Calculated properties

Q: What does B3LYP-D4/C-PCM with no outer waters give for [Zr(C2H3O2)2(H2O)4]²⁺ dissolved in water (dodecahedral, singlet, ligand bound by 4 carboxyl O; ligand, in any protonation state: acetate)?
A: The smallest bond length r(Zr–O) to a ligand carboxyl group is 2.212 angstrom, the d_max(Zr–O_carboxyl) is 2.229 angstrom, the shortest Zr–O(aqua) bond length is 2.193 angstrom and the longest Zr–OH2 bond length is 2.258 angstrom.